At the r2SCAN level, NaLiMg3Sn2 [Ima2] shows a volume of 23.6 Å³/atom.